Calculated properties

## the reaction HCHO* → HCO* + H* on Ru(0001) precovered with 1.3 cod per nm², 1.59 nm² cell, cod: 1,5-cyclooctadiene
harmonic transition-state theory on rev-vdW-DF2 results
remark: this method missed its lab check on clean surfaces' barriers; any barrier to entering the layer is left out
log10 of the reactive sticking probability at 300 °C, assuming no blocking by the layer: 0.0

## N2H4* → NH2NH* + H* on Cp-precovered Ir(211) (1.6 Cp/nm²), slab cell with a surface area of 1.82 nm²
harmonic transition-state theory on optB88-vdW//rev-vdW-DF2 results
remark: the same calculation in rev-vdW-DF2 missed its lab check on clean surfaces' barriers; any barrier to entering the layer is left out
log10 of the reactive sticking probability at 300 °C, assuming no blocking by the layer: 0.0

## the reaction Rh(acac)(cod)* → Rh(CH3C(O)CHC(CH2)O)(cod)* + H* on Rh(111) precovered with 7.6 O per nm², 1.57 nm² cell, acac: acetylacetonate, cod: 1,5-cyclooctadiene
harmonic transition-state theory on rev-vdW-DF2 results
remark: this method missed its lab check on clean surfaces' barriers; the layer has a lower arrangement that the search missed; the layer rearranges into a higher form than its reference, and a lower one may exist; the search may have missed a lower arrangement of the layer; any barrier to entering the layer is left out; may be too fast, as any rise to the separated fragments isn't counted
log10 of the reactive sticking probability at 300 °C, assuming no blocking by the layer: -0.1

## the reaction chd* → cyclo[CH2CHCHCHCHCH]* + H* on Mo(110) precovered with 10.7 O per nm², 1.12 nm² cell, chd: 1,3-cyclohexadiene
harmonic transition-state theory on r2SCAN+rVV10//rev-vdW-DF2 results
remark: the same calculation in rev-vdW-DF2 missed its lab check on clean surfaces' barriers; the layer has a lower arrangement that the search missed; the layer rearranges into a higher form than its reference, and a lower one may exist; any barrier to entering the layer is left out; may be too fast, as any rise to the separated fragments isn't counted
log10 of the reactive sticking probability at 300 °C, assuming no blocking by the layer: 0.0